Computed values

PET-MAD-S 1.6 (machine-learned potential) predicts that RuPt4(110) (space group I4/mmm, no. 139) (thickness t = 3.9 Å) has a surface energy of 2.21 J/m2.
rev-vdW-DF2 gives LiSbSe2(010) (space group P21/m, no. 11) (thickness t = 17.2 Å) (remark: doubtful: it includes the strain energy of another functional's geometry) a surface energy of 0.21 J/m2.
PBEsol gives orthorhombic PtSi(001) (thickness t = 5.9 Å) a surface energy of 1.69 J/m2.
optB86b-vdW gives trigonal LiNbO3(11-20) (thickness t = 7.6 Å) (remark: doubtful: it includes the strain energy of another functional's geometry) a surface energy of 1.38 J/m2.
optB86b-vdW gives Co2ZrSi2(100) (space group I4/mmm, no. 139) (thickness t = 7.4 Å) (remark: doubtful: it includes the strain energy of another functional's geometry) a surface energy of 2.91 J/m2.
PBEsol predicts that Zr2IrAuSn2(11-20) (space group R3m, no. 160) (thickness t = 4.5 Å) has a surface energy of 1.68 J/m2.
PBEsol predicts that the (110) surface of LiAsSe2 (space group C2/m) (5.4 Å film) has a surface energy of 0.17 J/m2.
MACE-MPA-0 (machine-learned potential) predicts that Cu2PdSn(010) (space group P21/m, no. 11) (thickness t = 6.6 Å) has a surface energy of 0.82 J/m2.
PBEsol gives the (111) surface of PdSb2 (space group Pa-3) (11.2 Å film) a surface energy of 1.02 J/m2.
r2SCAN gives the (11-20) surface of ScGaZnO4 (space group R3m) (8.2 Å film) a surface energy of 1.26 J/m2.
LDA predicts that the (010) surface of TaNbAsP (space group Imm2) (6.8 Å film) (remark: doubtful: it includes the strain energy of another functional's geometry) has a surface energy of 2.83 J/m2.
r2SCAN+rVV10 predicts that Cr2TiS4(001) (space group C2/m, no. 12) (thickness t = 5.3 Å) (remark: doubtful: it includes the strain energy of another functional's geometry) has a surface energy of 0.83 J/m2.
Experimentally, Co (β (HCP), P63/mmc) has a mean surface energy of 2.1 J/m². LDA gives hcp Co(0001) (thickness t = 14.1 Å) (remark: doubtful: it includes the strain energy of another functional's geometry) a surface energy of 3.05 J/m2.
PET-MAD-S 1.6 (machine-learned potential) gives the (100) surface of WMoSi4 (space group C2/m) (3.9 Å film) a surface energy of 2.09 J/m2.
rigid-ion Morse (force field) gives alpha-LiAlO2(11-20) (space group R-3m, no. 166) (thickness t = 7.1 Å) a surface energy of 2.67 J/m2.
PBE gives Sn2CGe(11-20) (space group R3m, no. 160) (thickness t = 7.8 Å) (remark: doubtful: it includes the strain energy of another functional's geometry) a surface energy of 0.48 J/m2.
PBEsol predicts that BaAg2HfO4(010) (space group C2/m, no. 12) (thickness t = 5.1 Å) has a surface energy of 0.76 J/m2.
r2SCAN gives Pb2SSe(11-20) (space group R-3m, no. 166) (thickness t = 6.5 Å) a surface energy of 0.61 J/m2.
PBEsol predicts that NaAu2CdGe2(100) (space group Imm2, no. 44) (thickness t = 4.3 Å) has a surface energy of 0.87 J/m2.
PET-MAD-S 1.6 (machine-learned potential) predicts that CsCdBr3(10-10) (space group P63/mmc, no. 194) (thickness t = 6.8 Å) has a surface energy of 0.12 J/m2.
SevenNet-l3i5 (machine-learned potential) predicts that the (001) surface of CoSbS (space group P213) (5.8 Å film) has a surface energy of 0.66 J/m2.
PBE gives CaFCl(11-20) (space group P63/mmc, no. 194) (thickness t = 3.9 Å) a surface energy of 0.28 J/m2.
SevenNet-l3i5 (machine-learned potential) predicts that the (11-20) surface of Ga2AlP2As (space group P3m1) (5.9 Å film) has a surface energy of 0.76 J/m2.
PET-OMAD-S (machine-learned potential) gives Ag3Zn(111) (space group Pm-3m, no. 221) (thickness t = 6.9 Å) a surface energy of 0.99 J/m2.